First-principles data

Li2CdPd (Fm-3m), neutral Pd vacancy, 32-atom cell, from the pure elements by PBEsol -> formation energy E$_f$ 1.16 eV
Os$_4$Cd$_3$Si$_3$ (C2/m), V$_\text{Cd}^{×}$ (next to 4 Cd and 8 Os), 30 atoms per supercell by r2SCAN -> DOS within ~0.4 eV of E$_F$ 0.607 states/eV per atom
Ge$_3$C(11$\bar{2}$0) (P3m1), film 5.4 angstroms in thickness by revPBE+D3(BJ) (remark: doubtful: it includes the strain energy of another functional's geometry) -> specific surface energy 0.79 J/m2
ordered Sn$_{0.5}$Ge$_{0.5}$O$_2$ (Pnc2), V$_\text{O}^{×}$ (next to 2 Ge and 1 Sn), 24 atoms per supercell by HSE06 -> theoretical largest gap near E$_F$ 2.229 eV, theoretical energy gap between occupied and unoccupied states 2.229 eV
NaMnH4 (Cmmm), (010) surface, 13.5 Å film by PBE -> DOS within ~0.2 eV of E$_F$ 0.215 states/eV per atom, spin polarisation of the electronic states near the Fermi level -71.46 %, highest spin magnetic moment among all atomic sites 2.896 Bohr magnetons
ZnSnN$_2$(11$\bar{2}$0) (P3m1), film 5.1 angstroms in thickness by r2SCAN (remark: doubtful: it includes the strain energy of another functional's geometry) -> specific surface energy 1.44 J/m2
Li$_3$Cl$_2$I(110) (I4/mmm), film 5.5 angstroms in thickness by PBE0@PBE -> theoretical band gap E$_g$ 6.80 eV
Th$_2$Al (I4/mcm) by r2SCAN -> heat of formation -0.27 eV atom⁻¹
beta-Si$_3$N$_4$, C$_\text{N}$ (site 1 of 2), 1-in-16 replacement by LDA (remark: doubtful: it includes the strain energy of another functional's geometry) -> ΔE$_{sub}$ 4.62 eV
ordered In$_{0.2}$Al$_{0.8}$Sb (R3m) by PBE (remark: doubtful) -> static ε$_r$ 16.1
CoNiAlAs (Pmc2$_1$) by MACE-MPA-0 (machine-learned potential) -> K$_0$ 142 GPa
CoNi$_3$Si$_8$ (Pm$\bar{3}$m) by PW91 -> DOS within ~0.4 eV of E$_F$ 0.219 states/eV per atom